Simulation summary

1. CH3NCH(ads) → CH3N(ads) + CH(ads) on Mo(110): optB88-vdW//rev-vdW-DF2 (remark: not checked against measurements) reaction energy relative to isolated adsorbed species, without coadsorbate interactions -1.04 eV
2. reaction Ru(cymene)(chd)* → Ru(chd)* + cymene* on Ru(10-15), chd: 1,3-cyclohexadiene, cymene: p-cymene: RPBE//rev-vdW-DF2 (remark: this method puts whole depositions too far uphill) reaction energy relative to isolated adsorbed species, without coadsorbate interactions -0.88 eV
3. amorphous Si2N2O surface model with NH2, OH and NH groups at respective areal densities of 1.7, 3.4 and 3.4 nm⁻², reaction GeH4 → GeH3* + H* (with the H going to the surface's N or O, opening one of the surface's Si-N bonds), 1.18 nm² cell: r2SCAN+rVV10 (remark: not checked against measurements; its edge-sharing tetrahedra may be unusually reactive; one patch of a glass that a learned potential made; the slab has a lower form) reaction energy from the separated reactants to the adsorbed products -0.15 eV
4. reaction Ru(Me-amd)2(CO)* → Ru(Me-amd)2* + CO* on Al-terminated RuAl(100), Me-amd: N,N'-dimethylacetamidinate: r2SCAN+rVV10//rev-vdW-DF2 (remark: this method puts whole depositions too far uphill) reaction energy relative to isolated adsorbed species, without coadsorbate interactions 1.71 eV
5. the reaction TaI5* + SiCl3* → TaI4* + SiCl3I* on Si-terminated TaSi2(10-12): rev-vdW-DF2 (remark: this method puts whole depositions too far uphill) reaction energy relative to isolated adsorbed species, without coadsorbate interactions 0.14 eV
6. NH2* + O* → NH* + OH* on δ-Ni2Si(100) (Ni termination, b < a < c): r2SCAN+rVV10//rev-vdW-DF2 (remark: not checked against measurements) reaction energy relative to isolated adsorbed species, without coadsorbate interactions 0.55 eV
7. reaction TiCp2* → Ti(Cp)* + (Cp)* on Al-terminated Al3Ti(110): RPBE//rev-vdW-DF2 (remark: this method puts whole depositions too far uphill; a bond is so stretched that an adsorbate may be little more than its pieces) reaction energy relative to isolated adsorbed species, without coadsorbate interactions -0.77 eV
8. amorphous Si3N4, surface groups: 4.3 NH2/nm² + 4.3 NH/nm², reaction NMe3 → C3H9N* (in which the surface's N-Si bond parts; NMe3 = trimethylamine), 1.16 nm² cell: ωB97M-V//r2SCAN+rVV10 (remark: not checked against measurements; its edge-sharing tetrahedra may be unusually reactive; one patch of a glass that a learned potential made; other bonds change too; the slab has a lower form) reaction energy from the separated reactants to the adsorbed products -0.48 eV
9. ZrSiO4 (amorphous), reaction Zr-O + H2O → Zr-OH + H-O of one molecule with one Zr-O bond, at one 2.02 Å bond picked for a low product, with the attacked Zr bonded to 6 O, and the leaving O to 3 Zr at angles of 92° and 159° to the bond: rev-vdW-DF2 on r2SCAN+rVV10 geometries (remark: the same calculation in r2SCAN+rVV10 missed its lab check on reaction energies; a learned potential made the glass; other bonds change too; the search is unsure in glasses with a metal; the attacked bond doesn't fully break) net reaction energy E_rxn (reference: molecule in vacuum and empty glass matrix, negative values favorable) -1.31 eV
10. amorphous SiO2 with 4.1×10¹⁴ OH/cm², reaction [C2HN3]H* + RuO4 → [C2HN3]ORuO2(OH)* at a full inhibitor layer of 1,2,4-triazole (bound by triazole + OH* → C2H2N3* + H2O; 3.4 per nm²), less one molecule per cell,, 1.45 nm² cell: r2SCAN+rVV10 (remark: not checked against measurements; one patch of a glass that a learned potential made; the slab has a lower form) reaction energy from the separated reactants to the adsorbed products -1.83 eV
11. the reaction SiH3N(CH3)2* → SiH2N(CH3)2* + H* on Si-terminated C49-TiSi2(021) (axes a < c < b): rev-vdW-DF2 (remark: not checked against measurements; the surface itself rearranges) reaction energy relative to isolated adsorbed species, without coadsorbate interactions -0.39 eV
12. the reaction AlI3* → AlI2* + I* on Al-terminated Al3Ta(110): rev-vdW-DF2 (remark: this method puts whole depositions too far uphill) reaction energy relative to isolated adsorbed species, without coadsorbate interactions 0.26 eV